DFT results

Calculations on Re_Ga in GaN (charge +1, spin 1/2, about Cs symmetry, nucleus: Ga with 4 N at 1.93 to 1.98 Å, 3.25 Å from the atom with the most spin, mean of 2 alike) with r2SCAN on HSE06 geometries (remark: the isotropic part lacks core polarization; in a test radical the isotropic part was over 25% off the all-electron value) yield an isotropic ⁶⁹Ga hyperfine coupling a of -6.76 MHz and an axial ⁶⁹Ga hyperfine coupling b (A∥ = a + 2b) of -0.43 MHz.